DFT results

Crystal & Case & Method & Remark & ¹⁷O quadrupole coupling constant (C_Q) [MHz] & ηQ \\
\hline
non-crystalline In–Ga–Zn oxide with [In]:[Ga]:[Zn] = 5:1:3 & O atom (bonded to 3 In and 1 Zn; 3.36 Å from the defect) at interstitial H (charge -1; as H on metal; nearest metals In at 1.8 Å, In at 2.3 Å, In at 2.4 Å, Zn at 2.7 Å and In at 3.4 Å) & r²SCAN & such values missed their lab check; a learned potential made the glass; usually not the lowest form at this charge; includes a lasting rearrangement of the glass & 2.61 & 0.40 \\